Calculated properties

According to DFT-PBE, NaTl2YF6 [Fm-3m] has a volume of 18.2 Å^3/atom.

At the DFT-r2SCAN level, Rb2Mn2Co2H13 [Imm2] shows a volume of 9.2 Å^3/atom.